Simulation summary

formula  space group  case  functional  result
cubic Cr2AuSe4  Fd-3m  spins up-up-down-down  r²SCAN+SOC  net magnetization 0.00 μB per atom
Ti5Al2C3 MAX phase  -  +2% biaxial strain in the (11-20) plane  DFT (r2SCAN)  cell volume per atom 13.6 Å³ per atom